Calculated properties

r²SCAN+rVV10 run on ThHf4N6 (Cmcm) finished: rigidity modulus = 135 GPa, elastic modulus (E) = 341 GPa
DFT-r2SCAN run on Sr4Zn3Si5 (strontium zinc silicide) (P-6m2) finished: E_form = -0.48 eV per atom
DFT-r2SCAN run on ZrRu3C (zirconium ruthenium carbide) (Pm-3m), (100)-oriented surface finished: surface energy γ = 2.58 J/m^2
DFT-r2SCAN run on Na3GaS3 (P21/c) finished: ρ_calc = 2.51 g/cm³, signed distance to the hull of all other phases (positive above) = -1 meV per atom, E_coh = 3.36 eV per atom
Boltzmann equation in r²SCAN+U run on Ni6O7 (nickel oxide) (P-1) finished: proportion of κ_lat due to intermode phonon tunnelling at 300 K (Boltzmann transport, r²SCAN+U) = 6.54 %, r2SCAN+U average phonon linewidth-to-frequency ratio at 300 K = 1.6 %
DFT-r2SCAN run on Cu5Zn2Ge (copper zinc germanide) (Pm) finished: B0 = 136 GPa
r²SCAN with the coupling to phonons run on Hf5C4O (C2/m) finished: r2SCAN Sommerfeld coefficient = 7.22 mJ/(mol K²)
DFT-r2SCAN run on Ag2ZnIn2S5 (silver zinc indium sulfide) (C2221) finished: B0 = 63 GPa